Q: What does r2SCAN meta-GGA give for Mg2Hg3Zn2Te7 in R3m, no. 160?
A: The calculated minimum direct band gap is 0.515 eV.